Compound; Space group; System; Functional; Remark; Distance from the Li atom to its nearest neighbour, F (charge +1) [Å]; Displacement of the Li atom from the lattice site (charge +1) [Å]; Distance from the Li atom to its nearest neighbour, O (charge 0) [Å]; Displacement of the Li atom from the lattice site (charge 0) [Å]; Distance from the Li atom to its nearest neighbour, O (charge -2) [Å]; Displacement of the Li atom from the lattice site (charge -2) [Å]
rhombohedral FOY; R-3m, rhombohedral; Li substituting for Y; DD-RSH-CAM; this charge state isn't settled; 1.95; 0.84; 1.94; 0.48; 1.98; 0.42